HSE06@PBE predicts that a sheet of HAlO2 (Cmc21) (1 layer) has a computed min. direct gap of 5.888 eV.

PET-OMat-S (machine-learned potential) gives orthorhombic Ta2NbSi6 (C222, No. 21) a polycrystalline shear modulus in the Voigt-Reuss-Hill approximation of 129.1 GPa, a Hill-averaged Young's modulus of 311.9 GPa, a Γ-point frequency of the computational cell's topmost phonon branch of 394.3 cm^-1 and a ΔH_mix relative to TaSi2 (P6222) and NbSi2 (P6222) of -2.841 meV atom⁻¹.

r²SCAN gives B substituting for N (site 2 of 6) in TiMo3CN3 (P3m1) (5.56% B) a cell parameter a of 2.891 Å, a cell length c of 22.47 Å, an average distance from the impurity site to the 6 nearest atoms of 2.172 Å and a ΔV/V (per-atom volumes) of 0.787 %.

PBE predicts that the (010) surface of Ti2N2O (Cmc21) (12.1 Å film) has a CBM depth below vacuum of 2.8 eV.

PBEsol predicts that the (010) surface of TaNbB2 (Amm2) (9.8 Å film) has an E_vac − E_F of 4.2 eV.

PBEsol predicts that the (1 0 1) surface of tetragonal TeO2 (P4_32_12, No. 96) (8.1 Å film) has a ⟨d_NN⟩ of 1.913 Å, a distance between the top and bottom atomic planes of the slab of 6.871 Å and a minimum interatomic distance of 1.874 Å.

HSE06+D3(BJ) gives InGaAlN3 (P3m1) a computed maximum gap around the Fermi energy of 1.900 eV and a computed HOMO-LUMO gap of 1.900 eV.

HSE06@PBE predicts that the (10-10) surface of hexagonal PbZnSSe (P6_3mc, No. 186) (3.4 Å film) has an E_vac − E_VBM of 5.8 eV.

EAM (force field) predicts that Pt2Ni2Pd (Cm) has a bulk modulus B of 224 GPa.

r²SCAN predicts that the (10-10) surface of hexagonal ZrNiAl (P-62m, No. 189) (6.0 Å film) has an E_vac − E_F of 3.6 eV.

PBE predicts that the (0 1 0) surface of marcasite-type CuSe2 (12.5 Å film) has a surface energy σ of 0.1 J/m².

r²SCAN predicts that a neutral Pd vacancy in LuPd3 (Pm-3m) (32-atom cell, Lu-rich) has an energy of formation of 0.5 eV.